| formula | case | theory | remark | XPS chemical shift of N 1s vs. N bonded to 3 H in NH3(g) [eV] | initial-state contribution to the N 1s core-level shift relative to N bonded to 3 H in gas-phase NH3 [eV] | electronic relaxation part of the nitrogen 1s XPS shift, referenced to N attached to 3 H in NH3 vapour [eV] |
|---|---|---|---|---|---|---|
| α-cristobalite SiO2 (101) with silanol number αOH = 4.9 nm⁻² (single silanols) | N atom (in C2H9N2Si; bonded to 2 H and Si; accepting an H bond from O, donating an H bond to O) of the adsorbed product of the step O-SiH(NMe2)2* + NH3 → O-SiH(NH2)(NMe2)* + HNMe2 (earlier: SiH(NMe2)3 binds at O-H and loses NMe2 as HNMe2), adsorbate coverage of 0.61 per nm² | r²SCAN ΔSCF on r²SCAN+rVV10 geometries | not checked against measurements; the product may have lower forms | -0.71 | 1.10 | -1.81 |